{"compound": "bare cubic TaN(100), distorted versus amorphous Si3N4 with 4.3 NH2 and 4.3 NH per nm²", "system": "initial uptake of tris(acetylacetonato)ruthenium with no inhibitor, 10 Pa precursor partial pressure", "method": "transition-state theory on rev-vdW-DF2//r2SCAN+rVV10 (no better than guessing on published processes)", "remark": "this method missed its lab check on sticking probabilities; first steps on ideal surfaces, not a film's selectivity; one patch of a glass that a learned potential made; the slab has a lower form; this approach missed its lab check on selectivity; uptake on TaN(100) may be too high", "log10 of the uptake rate ratio, TaN(100) versus Si₃N₄, 150 °C": 16, "log10 of the uptake rate ratio, TaN(100) versus Si₃N₄, 250 °C": 14.4, "log10 of the uptake rate ratio, TaN(100) versus Si₃N₄, 350 °C": 13.3}
{"compound": "clean TiN(100)", "system": "reaction [C4H11O3Si]* + Mo(CO)6 → [C4H11O3Si]Mo(CO)5* + CO at a full inhibitor layer of butyltrihydroxysilane (bound by Si(nBu)(OH)3 → SiC4H11O3* + ½ H2; 5.6 per nm²), less one molecule per cell,, supercell area of 1.78 nm²", "method": "optB88-vdW//r2SCAN+rVV10", "remark": "not checked against measurements; a higher saddle may lie on the way; a structure isn't fully relaxed; from a constrained structure, not a true saddle", "energy of the transition state with respect to the separated reactants [eV]": 2.23}
{"compound": "amorphous SiO₂ with 4.1 OH per 100 Å² of surface", "system": "reaction O-[C3H9Si]* + Mo(MeCp)(CO)2(NO) → O-Mo(CO)2(NO)* + [C3H9Si]MeCp (Mo(MeCp)(CO)2(NO) = dicarbonyl(methylcyclopentadienyl)(nitrosyl)molybdenum) at a full inhibitor layer of (dimethylamino)trimethylsilane (bound by SiMe3(NMe2) + H* → SiC3H9* + C2H7N; 2.8 per nm²), less one molecule per cell,, A = 1.45 nm², P = 10 Pa", "method": "transition-state theory on optB88-vdW//r2SCAN+rVV10", "remark": "not checked against measurements; a higher saddle may lie on the way; an unconfirmed saddle; one patch of a glass that a learned potential made; the slab has a lower form; with estimated vibrations", "log10 of the surface reaction rate constant relative to the adsorbed state, k in s⁻¹, T = 250 °C": -22.7}
{"compound": "bare Cu(111)", "system": "reaction Ru(EtCp)2 → Ru(EtCp)* + EtCp* (Ru(EtCp)2 = bis(ethylcyclopentadienyl)ruthenium) at a full inhibitor layer of 1,2-ethanedithiol (bound by ethanedithiol → C2H5S2* + ½ H2; 6.1 per nm²), less one molecule per cell,, 1.48 nm² cell, gas at 10 Pa", "method": "transition-state theory on r2SCAN+rVV10", "remark": "not checked against measurements; a surface atom is drawn up, over an unknown barrier; from a constrained structure, not a true saddle; the final products' energy is unknown; the reference layer relaxed to a lower form; with estimated vibrations", "log10 of the net rate per site in s⁻¹ at 150 °C, ignoring competing reactions": -33.6, "log10 of the net rate per site in s⁻¹ at 250 °C, ignoring competing reactions": -27.3, "log10 of the net rate per site in s⁻¹ at 350 °C, ignoring competing reactions": -23.0}
{"compound": "amorphous HfO2 with 6.7 OH per nm²", "system": "reaction Hf(NMe2)4 → HfC8H24N4(H)* (in which the surface's O-H bond parts, with what it took from the surface in brackets; Hf(NMe2)4 = tetrakis(dimethylamido)hafnium) at a full inhibitor layer of HCOOH (bound by HCOOH + OH* → CHO2* + H2O; 6.7 per nm²), less one molecule per cell,, 1.19 nm² cell, gas at 10 Pa", "method": "transition-state theory on r2SCAN+rVV10", "remark": "not checked against measurements; an unconfirmed saddle; one patch of a glass that a learned potential made; with estimated vibrations", "log₁₀ of the Arrhenius prefactor for the surface reaction starting from the adsorbed state, in s⁻¹, at 250 °C": 14.6, "log10 of the surface reaction rate constant relative to the adsorbed state, k in s⁻¹, T = 250 °C": 4.6}
{"compound": "amorphous Al₂O₃ with 7.2 OH per 100 Å² of surface", "system": "reaction O-H* + ZnEt2 → O-ZnEt* + C2H6 (ZnEt2 = diethylzinc) at a full inhibitor layer of aniline (bound by aniline + OH* → C6H6N* + H2O; 4.5 per nm²), A = 1.11 nm², P = 10 Pa", "method": "transition-state theory on rev-vdW-DF2//r2SCAN+rVV10", "remark": "not checked against measurements; one patch of a glass that a learned potential made; the slab has a lower form; with estimated vibrations", "log10 of the net rate per site in s⁻¹ at 150 °C, ignoring competing reactions": -21.7, "log10 of the net rate per site in s⁻¹ at 250 °C, ignoring competing reactions": -17.8, "log10 of the net rate per site in s⁻¹ at 350 °C, ignoring competing reactions": -15.1}
{"compound": "hydroxylated (0001) surface of hexagonal La₂O₃ with 10.0 OH groups per nm²", "system": "reaction Ru(tmm)(CO)3 → Ru(tmm)(CO)2* + CO (Ru(tmm)(CO)3 = tricarbonyl(trimethylenemethane)ruthenium), A = 1.20 nm², P = 10 Pa", "method": "transition-state theory on r2SCAN+rVV10", "remark": "this method missed its lab check on sticking probabilities; a lower path may exist; includes a rearrangement of the surface; other bonds change too; the slab has a lower form; the surface has many forms, and lower ones may exist; with estimated vibrations", "log10 of the net rate per site in s⁻¹ at 150 °C, ignoring competing reactions": -11.5, "log10 of the net rate per site in s⁻¹ at 250 °C, ignoring competing reactions": -9.6, "log10 of the net rate per site in s⁻¹ at 350 °C, ignoring competing reactions": -8.3, "log10 of the net rate per site in s⁻¹ at 450 °C, ignoring competing reactions": -7.3}
{"compound": "clean Ru(0001)", "system": "reaction TiBr4 → TiBr3* + Br* at a full inhibitor layer of aniline (bound by aniline → C6H6N* + ½ H2; 1.9 per nm²), less one molecule per cell,, A = 1.57 nm², P = 10 Pa", "method": "transition-state theory on optB88-vdW//r2SCAN+rVV10", "remark": "not checked against measurements; from a constrained structure, not a true saddle; other bonds change too; with estimated vibrations", "log10 of the net rate per site in s⁻¹ at 250 °C, ignoring competing reactions": 4.1, "log10 of the net rate per site in s⁻¹ at 400 °C, ignoring competing reactions": 4.0, "log10 of the net rate per site in s⁻¹ at 550 °C, ignoring competing reactions": 4.0}